DFT (r2SCAN) run on trigonal Mo2NbSiC4 in P3m1, P3m1-type order, 30% pairs of dissimilar atoms finished: energy of formation = 0.2 eV/atom